{"compound": "monoclinic C2H6ClCuN7", "space_group": "P2_1/c", "system": "neutral nitrogen vacancy, site 4e at 0.12 0.56 0.59, N-rich", "method": "r2SCAN+rVV10", "formation energy [eV]": -1.58}